Computed values

r2SCAN run on Os₂P₂Y (No. 139) finished: bulk modulus = 183 GPa
PBE run on Al₄Pt₄Y₃ (No. 71) finished: bulk modulus = 117 GPa
r2SCAN run on ClEu₆NSn₂ (No. 225) finished: bulk modulus = 43 GPa
r2SCAN run on BeGe₂Mn₃V₃ (No. 189) finished: bulk modulus = 105 GPa
r2SCAN run on LiPt2 (P63/mmc) finished: bulk modulus = 146 GPa
r2SCAN run on MgRh3B (Pm-3m) finished: bulk modulus = 195 GPa
r²SCAN+rVV10 run on AsSTi (No. 71) finished: bulk modulus = 113 GPa
r²SCAN+U run on MnNaO₂ (No. 62) finished: bulk modulus = 79 GPa